{"formula": "cubic Ba4O3", "sg": "P-43m", "xc": "r²SCAN", "lattice parameter along the a axis [Å]": 6.058, "theoretical density [g cm⁻³]": 4.460, "mean nearest-neighbour (NN) spacing [Å]": 2.567, "mean interatomic distance between barium and its 3 nearest neighbouring atoms [Å]": 2.567}